With BEEF-vdW, we obtain for Cd2Hg2ZnSe5 (R3m) (+2.4% biaxial strain in the (10-10) plane) a calculated band-gap energy of 0.00 eV. With DFT (r2SCAN), we obtain for ZrTa3Si2Ge2Te4 (Fmm2, orthorhombic) a calculated band-gap energy of 0.00 eV. Calculations on ScSb3Se2Te4 (R3m, rhombohedral) with BEEF-vdW yield a calculated band-gap energy of 0.40 eV. With r2SCAN+D3(BJ), we obtain for rhombohedral MoS2 (biaxially strained by -0.8% in the (0001) plane) a calculated band-gap energy of 1.04 eV. Measurements on TaB2 (phase not stated) find a band gap of 0 eV (metallic, no gap). Calculations on TaB2 (R-3m) with hybrid DFT (HSE06) yield a calculated band-gap energy of 0.00 eV. Calculations on K3RbCl4F4 (Amm2, orthorhombic) with HSE03 yield a calculated band-gap energy of 4.30 eV. Calculations on MgCuZn2 (P6_3/mmc, hexagonal) with HLE17 yield a calculated band-gap energy of 0.00 eV. Calculations on In3GaSb4 (I-42m) with HSEsol+SOC (remark: doubtful: the gap is so narrow that the bands may be crossed or inverted) yield a calculated band-gap energy of 0.02 eV. Measurements on unstrained Si (cubic, Fd-3m) find a band gap of 1.11 eV. Calculations on bct Si (I4/mmm, tetragonal) (uniaxially strained by -0.75% along [001]) with hybrid DFT (HSE06) yield a calculated band-gap energy of 0.76 eV. With hybrid DFT (HSE06), we obtain for Mg4SnGe (P4/mmm, tetragonal) a calculated band-gap energy of 0.28 eV. Calculations on NaSbO2 (C2/c, monoclinic) with hybrid DFT (HSE06) yield a calculated band-gap energy of 2.28 eV. Calculations on Hf4AuSnN2 (P-6m2, hexagonal) with WC yield a calculated band-gap energy of 0.00 eV. With HISS+SOC, we obtain for Ba3CaMg2 (P4/mmm, tetragonal) a calculated band-gap energy of 0.00 eV. With PBEsol+D3(BJ), we obtain for Mg2HgZn2O5 (R3m, rhombohedral) (external pressure of 12 GPa) (remark: doubtful: the gap is so narrow that the bands may be crossed or inverted) a calculated band-gap energy of 0.09 eV. With MS2, we obtain for BaAl2GaSi (I4mm, tetragonal) a calculated band-gap energy of 0.00 eV. Calculations on La6Sb3Se2S (C2/m) (-3% uniaxial strain along [010]) with hybrid DFT (HSE06) yield a calculated band-gap energy of 0.00 eV. Calculations on Nb3N5 (Cmcm, orthorhombic) with hybrid DFT (HSE06) yield a calculated band-gap energy of 1.74 eV. Calculations on C4Te6 (P2_1/c, monoclinic) with rVV10 (remark: doubtful) yield a calculated band-gap energy of 0.41 eV. With PBEsol+DMFT, we obtain for VMoGe4 (C2/m, monoclinic) a calculated band-gap energy of 0.00 eV. When K0.5Bi0.5TiO3 (alloy, P4mm) is measured, the optical gap is 3.01 eV (ceramic, direct, (αhν)^2 plot, UV-visible Tauc plot). With DFT (r2SCAN), we obtain for KBiTi2O6 (P4mm, tetragonal) a calculated band-gap energy of 2.78 eV. Calculations on Sr3NbSn2O9 (P-3m1) (on the lattice of Ba3NbSn2O9) with hybrid DFT (HSE06) yield a calculated band-gap energy of 0.00 eV. With DFT (r2SCAN), we obtain for TaTiGe (I4/mmm) a calculated band-gap energy of 0.00 eV. With r2SCAN+D3(BJ), we obtain for CsH2I (Pmmn, orthorhombic) a calculated band-gap energy of 4.83 eV. Measurements on Mg0.5Zn0.5O (alloy) find a band gap of 4.5 eV (film, metastable solid solution). With B3LYP, we obtain for MgZnO2 (P4/mmm) (-3% uniaxial strain along [110]) a calculated band-gap energy of 3.87 eV.